Computed values

MgTe₂Zn (No. 115), +3% biaxial (001) strain at constant perpendicular cell length; DFT-PBEsol (remark: doubtful); mean clamped-ion dielectric constant 7.263; mean long-wavelength refractive index 2.695
Al₃InSb₄ (No. 25), -1.5% isotropic strain within the (100) plane; DFT-PBE (remark: doubtful); static relative permittivity 16